{"formula": "B2Ni7Sc3", "sg": "P6_3/mmc", "xc": "r²SCAN", "calculated band gap Eg [eV]": 0.00}
{"formula": "aluminate sodalite Al6Ca4O12Te", "xc": "r²SCAN", "mean net atomic charge of Ca from Bader analysis [e]": 1.60, "mean net atomic charge of Al from Bader analysis [e]": 2.57, "mean net atomic charge of O from Bader analysis [e]": -1.69, "mean net atomic charge of Te from Bader analysis [e]": -1.48}
{"formula": "MnNb2O9Sr3", "sg": "P-3m1", "xc": "r²SCAN+U shifted to the HSE06 gap", "n⊥c (λ = 589 nm)": 2.17, "refractive index n in the crystallographic c direction at λ = 589 nm": 2.15}
{"formula": "C2InTeZr4", "sg": "P-6m2", "xc": "r²SCAN", "dip position in the reflection spectrum [nm]": 420, "dip reflectance [%]": 37}